Calculated properties

[HSE06 (partly with r2SCAN force constants) + T-matrix and Boltzmann transport] 4H-SiC in P63mc, Y on C's site, 4H polytype, quasi-cubic (k) C site, charge +3, Y relaxed off the site, like an interstitial beside a vacancy, no free-carrier scattering, 1e20 defects/cm³, averaged over directions (remark: the same calculation in r2SCAN missed its lab check on dopants that give free carriers; the defect's scattering is probably a little low; from a small supercell, whose images affect the defect strongly): LTC at 300 K with the defect modelled solely by changes in interatomic force constants = 192 W/mK
[r2SCAN + T-matrix and Boltzmann transport] monoclinic Ga₂O₃, oxygen monovacancy (V_O), threefold (two tetrahedral Ga neighbors) O site, neutral, 1e20 defects/cm³, axes b < c < a (remark: this method missed its lab check; a lower structure may have been missed; this charge state may not be the stable one): κph (∥ a, 300 K) = 12.8 W/mK, phonon thermal conductivity in the b direction at 300 K = 20.8 W/mK, lattice thermal conductivity κL along c* at 300 K = 16.6 W/mK
[r2SCAN + T-matrix and Boltzmann transport] AlN, As incorporated on the Al sublattice (AsAl), neutral, defect concentration 1 × 10²⁰ cm⁻³ (remark: this method missed its lab check): lattice thermal conductivity perpendicular to the c axis at 300 K = 120 W/mK, κL ∥ c at 300 K = 116 W/mK
[r2SCAN + T-matrix and Boltzmann transport] GaInZnO₄ in R3m, Li incorporated on the Zn sublattice (LiZn), ordered structure, charge state -1, phonon-carrier scattering neglected, defect concentration 1×10²⁰ cm⁻³, directionally averaged (remark: this method missed its lab check on dopants that give free carriers; the real, disordered material conducts heat much less well): LTC at 300 K with the defect modelled solely by its mass difference ΔM = 23.2 W/mK
[HSE06 (partly with r2SCAN force constants) + T-matrix and Boltzmann transport] α-Al₂O₃, Y incorporated on the Al sublattice (YAl), neutral defects, 1 × 10²⁰ cm⁻³, directionally averaged (remark: the same calculation in r2SCAN missed its lab check): LTC at 300 K with the defect modelled solely by its mass difference ΔM = 30.8 W/mK, LTC at 300 K with the defect modelled solely by changes in interatomic force constants = 30.0 W/mK
[PBEsol (partly with r2SCAN force constants) + T-matrix and Boltzmann transport] C in Fd-3m, Na on C's site, charge +1, 2 unpaired electrons, no free-carrier scattering (remark: the same calculation in r2SCAN missed its lab check on dopants that give free carriers; leaves out scattering by the defect's spin or reorientation; rough, as it's largely extrapolated to long waves; rough, as its spin state depends on the k-points; sensitive to a small gap between the defect's levels): κL at 300 K with 1 × 10²¹ defects/cm³ = 154 W/mK
[PBEsol (partly with r2SCAN force constants) + T-matrix and Boltzmann transport] MgO, C incorporated on the Mg sublattice (CMg), charge state -2, 2 unpaired electrons, off-site C resembling a vacancy-interstitial pair, free-carrier scattering neglected, defect concentration 1 × 10²⁰ cm⁻³ (remark: the same calculation in r2SCAN missed its lab check on dopants that give free carriers; leaves out scattering by the defect's spin or reorientation): LTC at 300 K with the defect modelled solely by its mass difference ΔM = 51.8 W/mK
[PBEsol (partly with r2SCAN force constants) + T-matrix and Boltzmann transport] bixbyite In₂O₃ in Ia3̄, Li incorporated on the In sublattice (LiIn), C2 site of the In sublattice, net charge -2, 1x10^20 defects per cm^3, ignoring scattering by free electrons and holes (remark: the same calculation in r2SCAN missed its lab check on dopants that give free carriers; the defect's scattering is probably a little low; the change in the bonds probably reaches beyond the atoms calculated; rough, as an atom is too loosely held to be harmonic): LTC at 300 K with the defect modelled solely by changes in interatomic force constants = 8.57 W/mK